Computed values

p(2×2)-reconstructed clean Ge(100) with buckled dimers, recoil ejection of Ge from the surface, 6.674 eV of kinetic energy imparted along the outward normal to the outermost Ge, bound to the surface by 3 Ge–Ge bonds, 1.28 nm² supercell at 0 K, one MD run by r²SCAN molecular dynamics -> force on germanium directed back towards the surface at 144.48 fs 0.55 eV/Å, force on germanium directed back towards the surface at 177.44 fs 0.38 eV/Å, force on germanium directed back towards the surface at 224.69 fs 0.19 eV/Å